Simulation summary

| crystal | symmetry | system | functional | remark | result |
|---|---|---|---|---|---|
| Na2La2NCl5 | I4/mmm | - | PBE0 | - | calculated minimum direct band gap 1.243 eV |
| Ru3Co2 | I4/mmm | +2.4% uniaxial strain along [001], other dimensions held | PBEsol | - | calculated energy band gap 0.00 eV |
| Cu3GaTe4 | I-42m | - | MS1 | doubtful: it includes the strain energy of another functional's geometry | E_f -0.17 eV atom⁻¹ |
| Ga6Al2As5Sb3 | R3m | - | PET-OMAD-S (machine-learned potential) | - | lowest zone-centre optic mode frequency (negative when imaginary) 26.92 1/cm |